DFT results

| formula | space group | method | result |
|---|---|---|---|
| Ca2 Mo1 O8 W1 | P2/c | r²SCAN | average bond length from Mo to its 4 closest atoms 1.781 Å |
| Mo2 Nb1 Ta4 | Cmmm | r²SCAN | average bond length from Mo to its 4 closest atoms 2.579 Å |
| Mo1 O12 W3 | Cm | r2SCAN+rVV10 | average bond length from Mo to its 4 closest atoms 1.841 Å; average bond length from W to its 4 closest atoms 1.853 Å |